DFT results

At the LAK on r²SCAN geometries level, an In atom (bonded to 5 O at 2.00 to 2.50 Å) in amorphous In2O3 (defect-free, quenched sample 1) (remark: such values missed their lab check, which had only other elements; a learned potential made the glass) shows a ¹¹⁵In nuclear quadrupole coupling constant (C_Q) of -389 MHz.